DFT results

orthorhombic GaIr<sub>3</sub>Y<sub>2</sub>Si<sub>4</sub> (space group C222), point defect Pb<sub>Si</sub> (site 3 of 3), 1 in 12 / MACE-MPA-0 (machine-learned potential) / energy of substitution: 1.66 eV
tetragonal GaPd<sub>2</sub>CaGe (space group P4/nmm), (100) facet, 6.2 Å film / GGA-PBEsol / surface energy per unit area: 1.14 J m-2
tetragonal In<sub>5</sub>NiPd<sub>4</sub> (space group P4/mmm), (101) facet, 12.6 Å film / HISS / theoretical electronic band gap: 0.00 eV
tetragonal PtRuTa<sub>2</sub> (space group I4/mmm), point defect Mo<sub>Ru</sub>, 1 in 8 / r2SCAN meta-GGA / DOS within ~0.4 eV of E<sub>F</sub>: 0.727 states/eV per atom
rhombohedral Ga<sub>3</sub>InPAs<sub>3</sub> (space group R3m), (11-20) facet, 4.0 Å film / AM05 (remark: doubtful: it includes the strain energy of another functional's geometry) / surface energy per unit area: 0.46 J m-2
SrAuZnSi2 (space group I-4m2), (100) surface, 4.3 Å film / GGA-PBEsol / DOS within ~0.2 eV of E<sub>F</sub>: 0.327 states/eV per atom
tetragonal PdRu<sub>4</sub>Si<sub>5</sub> (space group P4/mmm) / TM / theoretical electronic band gap: 0.00 eV
hexagonal baria (space group P6<sub>3</sub>/mmc), (10-10) facet, 11.7 Å film / HSEsol / theoretical electronic band gap: 2.67 eV [experimental value: bulk BaO (Fm-3m): band gap 4.2 eV (single crystal)]